{"compound": "YIrSi", "space_group": "Pnma", "system": "neutral Ir-on-Y antisite, 24-atom cell", "method": "GGA-PBEsol", "DOS near EF (about ±0.4 eV) [states/eV per atom]": 0.390}
{"compound": "Ca3Cu2Ga9", "space_group": "C2/m", "method": "AM05", "DOS near EF (about ±0.4 eV) [states/eV per atom]": 0.266}
{"compound": "monoclinic Mn₂Sn₃O₈", "space_group": "C2/m", "system": "nitrogen atom occupying an oxygen lattice site (N_O) (next to 3 Sn), 1 out of 16", "method": "N12", "net spin magnetic moment per cell [Bohr magnetons]": 19, "max. atomic spin moment ms [Bohr magnetons]": 4.351}
{"compound": "trigonal Hf₂TiSe₆", "space_group": "P3̄1m", "system": "nanosheet, layer count 4", "method": "r²SCAN+rVV10", "valence band maximum below the vacuum level [eV]": 5.7}